First-principles data

LDA gives ordered NaSe0.5S0.5 (space group P6_3mc, no. 186) (-1.6% biaxial strain parallel to (10-10)) a calculated smallest direct gap of 0.626 eV.
r2SCAN predicts that cesium barium fluoride (Cs2BaF4) (space group I4/mmm, no. 139) has a calculated smallest direct gap of 5.852 eV.